Computed values

harmonic transition-state theory on rev-vdW-DF2 predicts that the reaction Ru(Me-amd)2(CO)2* → Ru(Me-amd)(CO)2* + Me-amd* on Ru(10-15) precovered with 1.8 Me-amd per nm² (1.69 nm² cell, Me-amd: N,N'-dimethylacetamidinate) (remark: this method missed its lab check on clean surfaces' barriers; the barrier may be far too high, as the path may not begin at the reactant's lowest pose; may be too fast, as any rise to the separated fragments isn't counted) has a log10 k_f(200 °C) in s⁻¹ of 10.2, a log10 k_f(300 °C) in s⁻¹ of 10.9, a log10 k_f(400 °C) in s⁻¹ of 11.4 and a common logarithm of the reaction probability per surface collision from the gas phase at 300 °C, layer blocking not included of 0.0.

harmonic transition-state theory on RPBE//rev-vdW-DF2 predicts that decomposition of adsorbed (CH₃)₂NNH₂ to adsorbed N(CH₃)₂ and adsorbed NH₂ on Ir(111) with 7.8 preadsorbed Cl atoms per nm² (surface cell area 1.03 nm²) (remark: the barrier may be too high, as the path starts above the reactants' lowest state; the saddle has no imaginary mode on a rigid slab; the layer rearranges into a higher form than its reference, and a lower one may exist; the search may have missed a lower arrangement of the layer; may be too fast, as any rise to the separated fragments isn't counted; the reactant is unbound in this method, so this means little) has a log10 k_f(200 °C) in s⁻¹ of -2.8, a log10 k_f(300 °C) in s⁻¹ of 0.1 and a log10 k_f(400 °C) in s⁻¹ of 2.2.

harmonic transition-state theory on RPBE//rev-vdW-DF2 gives the reaction CH3CH(CH3)OH* → CH3CH(CH3)O* + H* on Rh(111) precovered with 3.0 CH2CHCH2 per nm² (1.01 nm² cell) (remark: may be too fast, as any rise to the separated fragments isn't counted; the reactant is unbound in this method, so this means little) a log10 k_f(200 °C) in s⁻¹ of 1.0, a log10 k_f(300 °C) in s⁻¹ of 2.9 and a log10 k_f(400 °C) in s⁻¹ of 4.2.

harmonic transition-state theory on rev-vdW-DF2 predicts that the reaction AlH3(N(CH3)3)* → AlH3* + N(CH3)3* on Mo(110) precovered with 2.9 (CH3)3CN per nm² (1.75 nm² cell) (remark: this method missed its lab check on clean surfaces' barriers; it may split as it lands; only an estimate, as no saddle converged; may be too fast, as any rise to the separated fragments isn't counted) has a log10 k_f(200 °C) in s⁻¹ of 3.1, a log10 k_f(300 °C) in s⁻¹ of 5.2 and a log10 k_f(400 °C) in s⁻¹ of 6.7.